Compound	System	Functional	Remark	Segregation energy from the film's middle (negative if favorable) [eV per Ca]
freestanding HfO<sub>2</sub> membrane with (101) faces and 6 cation layers, derived from the tetragonal P42/nmc polymorph	Ca one cation layer below the outermost, 1 Ca-for-Hf substitution and 1 missing O per 45 Å² cell, nothing adsorbed, axes of the 3.6 × 3.6 × 5.2 Å cell	LDA on r2SCAN+rVV10 geometries	the same calculation in r2SCAN+rVV10 missed its lab check; the doped film is only metastable; the doped film is only metastable with the dopants in the middle	-0.844
unsupported MgO(100) film (NaCl structure, Fm-3m, 7 cation layers)	3×3 cell, bare, doped with 1 Ca for Mg per 79 Å² cell, dopants in the outermost cation layer	LDA on r2SCAN+rVV10 geometries	the same calculation in r2SCAN+rVV10 missed its lab check	-0.982